Q: What does HISS give for PbGe (space group Pmma) (at the lattice parameters of SnGe)?
A: The calculated band gap is 0.00 eV.

Task: estimate the PBEsol result for Ni4AgAl5 (space group P4/mmm).
Answer: resistivity at 300 K 7.3 μΩ cm

Q: What does r²SCAN give for MgNi₂Al (space group P4/mmm) (+0.75% strain applied along the [110] axis)?
A: The density of states within about 0.2 eV of the Fermi level is 0.536 states/eV per atom, the mean Fermi velocity is 4.871 10⁵ m/s, the energy relative to the unstrained cell is 0.180 meV/atom and the uniaxial stress, positive in tension is 1.145 GPa.

Task: estimate the LDA result for Al5As3Se3 (space group Pmm2).
Answer: energy of formation -0.62 eV per atom

Task: estimate the LC-ωPBE result for Cd₃Zn₃S₂Te₄ (space group Cm) ((001)-plane biaxial strain: +1.5%, cell clamped out of plane).
Answer: calculated smallest direct gap 5.873 eV

Task: estimate the r²SCAN0+SOC result for PbB₂SnO₆ (space group R3̄) (uniaxial strain ∥ [0001]: +3%, transverse dimensions constant).
Answer: calculated band gap 5.86 eV

Task: estimate the HSE06+D3 result for ordered GaTe₀.₅S₀.₅ (space group P6₃mc) ((0001) plane strained biaxially by +2.4%).
Answer: calculated band gap 1.35 eV

Task: estimate the PBEsol result for PdSnF₆ (space group R3̄m).
Answer: mean electron mass 0.55 electron masses

Task: estimate the LDA result for CsAlF₄ (space group P4/mmm) (at the lattice parameters of RbAlF₄) (remark: without LO-TO splitting).
Answer: top optical phonon 725 cm⁻¹

Task: estimate the PBEsol+DMFT result for MgWRh₂ (space group P4/mmm) ((100) plane strained biaxially by +1.5%).
Answer: largest lasting moment of a d shell in the paramagnet 0.037 μB, largest instantaneous moment of a d shell 1.179 μB and mass enhancement of the quasiparticles 1.064

Task: estimate the r²SCAN result for CuAgGa₂O₄ (space group P2/m).
Answer: shear modulus (Hill average) 57.59 GPa, Young's modulus (Hill average) 154.9 GPa, highest zone-centre vibration of the computed cell 695.9 cm⁻¹, energy of mixing from CuGaO2 and AgGaO2 in the R-3m structure 14.98 meV/atom, Poisson's ratio (Hill average) 0.345 and longitudinal speed of sound in a polycrystal 5.994 km/s

Q: What does rev-vdW-DF2 give for Ga₂AlBSb₄ (space group P3m1) ((0001) plane strained biaxially by +1%)?
A: The volume is 27.7 Å³ per atom.

Task: estimate the PBEsol result for CaCdAsH (space group P63mc) (+0.5% uniaxial strain along [11-20]).
Answer: calculated band gap 1.05 eV

Task: estimate the PBEsol result for Zr₂Al (space group I4/mcm).
Answer: density of states within about 0.2 eV of the Fermi level 1.115 states/eV per atom, Drude plasma energy (mean over directions) 3.732 eV, Drude plasma energy (in the basal plane) 3.377 eV, Drude plasma energy (along c) 4.356 eV, resistivity times mean free path, ρλ (mean over directions) 12.08 10⁻¹⁶ Ω m² and resistivity times mean free path, ρλ (in the basal plane) 14.29 10⁻¹⁶ Ω m²

Q: What does MACE-MPA-0+D3(BJ) (machine-learned potential) give for KMg4Sb3 (space group R-3m) (+3% biaxial strain in the (0001) plane, other dimensions held)?
A: The lowest optical phonon at the zone centre (negative if imaginary) is 45.73 cm⁻¹.

Task: estimate the PBEsol result for Hf2RuCu (space group Fm-3m) (-1.6% uniaxial strain along [110]).
Answer: lowest optical phonon at the zone centre (negative if imaginary) 116.0 cm⁻¹